First-principles data

formula, space group, system, functional, remark, result
Al(CH3)3F* + MoF5* → Al(CH3)2F* + Mo(CH3)F5* on Mo(110), -, -, harmonic transition-state theory on RPBE//rev-vdW-DF2, "the barrier may be far too high, as the path may not begin at the reactant's lowest pose; only an estimate, as no saddle converged; a reactant or product has no intact minimum", "log10 k_fwd (s⁻¹ per site, unit coverages) at 200 °C -13.0; log10 k_fwd (s⁻¹ per site, unit coverages) at 300 °C -8.7; log10 k_fwd (s⁻¹ per site, unit coverages) at 400 °C -5.7"
α-cristobalite SiO2(101) with 4.9 single silanols per nm², -, "reaction O-Mo(NMe2)3* + H2O → O-Mo(NMe2)2(OH)* + HNMe2 (co-reactant's ligand exchange; following O-H* + Mo(NMe2)4 → O-Mo(NMe2)3* + HNMe2; the grafted Mo is bonded to one O of the surface), 1.63 nm² cell", r2SCAN+rVV10, -, Bader charge on the reacting Mo atom in the transition state 1.96 e; Bader charge on the reacting N atom in the transition state -1.14 e
interstitial hydrogen in amorphous indium gallium zinc oxide (In:Ga:Zn = 2:3:1), -, "charge -1, as a hydroxyl whose O is bonded to In at 2.29 Å, In at 2.38 Å, In at 2.41 Å, with the next O 1.84 Å from H", r2SCAN, a learned potential made the glass; this method's wavenumbers just missed their lab check, O-H stretching frequency in the harmonic approximation 3349 cm-1; O-H bond length 0.983 Å; Bader net charge on hydrogen 0.58 e
aluminum oxide, -, "knocked-on aluminum atom, corundum structure, bonded to 6 O, 190-atom cell at 0 K, kicked along [1 -0.12 -0.88 -0.05], 38° from pointing at a bonded neighbour, on a line that passes 0.8 Å from the Al atom 2.7 Å ahead, one trajectory after a recoil of 81 eV", r2SCAN molecular dynamics, -, E_kin of the PKA at 407.78 fs 0.02 eV
amorphous Si3N4 surface with 4.3 NH2 nm⁻² and 4.3 NH nm⁻², -, "reaction Ru(PhEt)(Et-chd) → Ru(PhEt)* + Et-chd (Ru(PhEt)(Et-chd) = (1-ethyl-1,4-cyclohexadiene)(ethylbenzene)ruthenium) at a full inhibitor layer of acetylacetone (enol) (bound by Hacac + NH2* → C5H7O2* + NH3; 3.4 per nm²), 1.16 nm² cell, gas at 10 Pa", transition-state theory on r2SCAN+rVV10, "not checked against measurements; crowded by its periodic images; from a constrained structure, not a true saddle; its edge-sharing tetrahedra may be unusually reactive; one patch of a glass that a learned potential made; the final products' energy is unknown; the slab has a lower form; with estimated vibrations", "log10 of the net rate per site in s⁻¹ at 150 °C, ignoring competing reactions -56.8; log10 of the net rate per site in s⁻¹ at 250 °C, ignoring competing reactions -45.8; log10 of the net rate per site in s⁻¹ at 350 °C, ignoring competing reactions -38.3"
"SiCl2N(CH3)2_ad → SiClN(CH3)2_ad + Cl_ad on IrSi (011) (Si-terminated, axes b < a < c)", -, -, RPBE//rev-vdW-DF2, not checked against measurements, "surface reaction energy ΔE, each adsorbate in its own cell -0.63 eV"
4H-silicon carbide, P63mc, "Mg_Si-V_Si, 4H polytype, charge +1, spin 3/2, on the quasi-cubic site of Si and the quasi-cubic site of Si, about C1 symmetry, nucleus: C with 4 Si at 1.88 to 1.90 Å, 2.94 Å from the atom with the most spin", HSE06, a state with opposed spins is lower; the ground state is unsure, isotropic HFCC for ¹³C 9.71 MHz; dipolar ¹³C hyperfine coupling constant T (A∥ = a_iso + 2T) 2.94 MHz; spin density integrated over the atom's Voronoi cell 0.094 electrons; atomic s spin population ρs (PAW sphere) 0.006 electrons; spin-up minus spin-down p occupation in the atom's PAW sphere 0.053 electrons
silicon, -, "Re_i, net spin 0 μB at charge +1 and 1 μB at charge 0", r2SCAN, -, mass-weighted displacement ΔQ between charge states +1 and 0 0.45 amu^½ Å; largest atomic displacement between the +1 and 0 charge states 0.03 Å